Calculated properties

r2SCAN predicts that Al8NiCoRh6 (I4/mmm, tetragonal) (+3% biaxial strain parallel to (001), zero out-of-plane strain) has a density of states within about 0.4 eV of the Fermi energy of 0.385 states/eV per atom, a ΔE vs. the undeformed cell of 31.80 meV atom⁻¹ and an avg. in-plane stress (+ = tension) of 12.35 GPa. MACE-MPA-0 (machine-learned potential) predicts that Fe3MoB4 (Cm, monoclinic) has a polycrystalline transverse sound velocity of 4.091 km/s and a θ_D^el of 662.5 K. MN15 predicts that ordered Mg0.5Cd0.5Te (P1, triclinic) (Cm ordering, 58% unlike pairs) (remark: doubtful: it includes the strain energy of another functional's geometry) has a total-energy difference E − E(ordered Pmc21) of -0.130 meV atom⁻¹. MACE-MPA-0 (machine-learned potential) predicts that Ni2Co3AgTa2 (Cmmm, orthorhombic) has a ΔH_f of -0.09 eV/atom. HSE06+D3 gives C14H8Se2 (Pbca, orthorhombic) (external pressure of 4 GPa) a computed electronic band gap of 2.87 eV. PBEsol+SOC gives Al5Cu2Ni2Ru (P4mm, tetragonal) a computed electronic band gap of 0.00 eV. r2SCAN predicts that In2Ga2PSb3 (P3m1) (at 4 GPa) has a cell volume per atom of 27.8 Å3/atom. MACE-MPA-0 (machine-learned potential) predicts that Co8InSiAl6 (Fmmm, orthorhombic) has a K_0 of 184 GPa. r2SCAN gives ThCuSbO (P4/nmm) a density of states within about 0.2 eV of the Fermi energy of 0.046 states/eV per atom. M05-2X predicts that La2PbI2 (R-3m) (-1% biaxial strain in the (001) plane) has a computed electronic band gap of 2.68 eV. HISS gives Pb2RuCaO6 (R-3, rhombohedral) (R-3 ordering, 57% unlike pairs) (remark: doubtful: the run may have ended in a false, metastable or unconverged electronic or spin state) a computed electronic band gap of 0.00 eV. r2SCAN gives NbHf2TiO8 (C222, orthorhombic) an a of 5.588 Å, a unit-cell edge length b of 10.24 Å, a unit-cell edge length c of 5.582 Å, a mass per unit volume of 6.504 g/cm^3 and a mean nearest-neighbor separation of 2.005 Å. non-SCC DFTB+LJ (tight binding) predicts that C36H32O4 (P-1, triclinic) has a computed electronic band gap of 4.50 eV. r2SCAN gives ordered HfTiHgAl0.5Ga0.5 (Pmm2, orthorhombic) a density of states within about 0.4 eV of the Fermi energy of 0.792 states/eV per atom. DD-PBE0 predicts that chalcopyrite-type CuPN2 (+1.6% equibiaxial strain in (100)) has a computed electronic band gap of 3.22 eV. HSE06 predicts that LiCuS (Cmcm) has a computed lowest direct band-gap energy E_dir of 2.137 eV. EAM (force field) gives Mo2Ti (Fd-3m, cubic) a polycrystalline shear modulus in the Voigt-Reuss-Hill approximation of 69.69 GPa, a polycrystalline Young's modulus (Hill) of 182.8 GPa, an elastic modulus C11 of 251.5 GPa, an elastic modulus C12 of 116.3 GPa, an elastic modulus C44 of 71.13 GPa and a Poisson's ratio from the Hill-averaged bulk and shear moduli of 0.311. LDA predicts that Co3CuHf2 (P6_3/mmc, hexagonal) has a computed electronic band gap of 0.00 eV. HSE06 predicts that GaCo2Fe2 (R-3m, rhombohedral) has a computed electronic band gap of 0.00 eV. HSEsol gives InBN2 (P3m1, trigonal) (using the GaBN2 cell parameters) a computed lowest direct band-gap energy E_dir of 2.757 eV and a harmonic mean of the directional hole effective masses of 0.740 m0. r²SCAN+D3(BJ) predicts that Mo3TaSe8 (P-6m2, hexagonal) (+1.6% equibiaxial strain in (0001)) has a strain along the (0001) plane normal of -0.650 %. PET-OMat-S (machine-learned potential) gives TiNb2N3 (Immm, orthorhombic) (+3% equibiaxial strain in (100)) a cell volume per atom of 10.9 Å3/atom. DD-r²SCANH gives GaHg2CsTe4 (I222, orthorhombic) a computed lowest direct band-gap energy E_dir of 2.224 eV. vdW-DF-C09 predicts that Al2Ir3Mn (P-3m1, trigonal) has a density of states within about 0.2 eV of the Fermi energy of 0.362 states/eV per atom, a spin polarization around the Fermi energy of 86.59 % and a maximum site-projected spin moment of 3.444 μ_B.